Simulation summary

At the rVV10 level, C5H10N2Te2 [C2/c, no. 15] (at 4 GPa) shows a hole mass (harmonic mean over directions) of 0.814 m_e. According to GLLB-SC, anosovite-type tritantalum pentanitride (+3% uniaxial strain along [001]) has a hole mass (harmonic mean over directions) of 0.649 m_e. At the HSE06 level, K2PbBr6 [I4/m] (remark: doubtful) shows a hole mass (harmonic mean over directions) of 1.761 m_e. According to BEEF-vdW, murdochite-type Mg6MnO8 (remark: doubtful) has a hole mass (harmonic mean over directions) of 5.672 m_e. At the PBEsol level, magnesium orthostannate [C2/m, no. 12] (-0.75% uniaxial strain along [100]) (remark: doubtful) shows a hole mass (harmonic mean over directions) of 3.097 m_e. At the HSE06 level, Al2Ba2O5 [P4/mmm, no. 123] (remark: doubtful) shows a hole mass (harmonic mean over directions) of 1.002 m_e. According to HSE06, CdCl6CsIn [P312, no. 149] (remark: doubtful) has a hole mass (harmonic mean over directions) of 4.558 m_e. At the r2SCAN+D3(BJ) level, C2F2O4Xe [C2/m, no. 12] (at 1.5 GPa) (remark: doubtful) shows a hole mass (harmonic mean over directions) of 3.873 m_e. According to r2SCAN, LaYAl2O6 [Imm2] (+0.8% uniaxial strain along [100]) (remark: doubtful) has a hole mass (harmonic mean over directions) of 1.647 m_e. According to PBEsol, AsBO5Zn [P3_121, no. 152] (remark: doubtful) has a hole mass (harmonic mean over directions) of 1.625 m_e. According to r2SCAN+D3(BJ), monoclinic benzene (C6H6) (remark: doubtful) has a hole mass (harmonic mean over directions) of 2.518 m_e. According to r2SCAN+D3(BJ), C8H8I4 [P2_1/c, no. 14] has a hole mass (harmonic mean over directions) of 1.257 m_e. According to r2SCAN, Mg3Pb2S4Se [R3m, no. 160] has a hole mass (harmonic mean over directions) of 2.278 m_e. At the PBEsol level, chalcopyrite magnesium germanium diarsenide (at 0.5 GPa) shows a hole mass (harmonic mean over directions) of 0.139 m_e. At the OFR2 level, CdO4Sn3 [I4mm, no. 107] shows a hole mass (harmonic mean over directions) of 0.652 m_e. At the HSE06 level, Rb3NbO8 [I-42m] (remark: doubtful) shows a hole mass (harmonic mean over directions) of 4.619 m_e.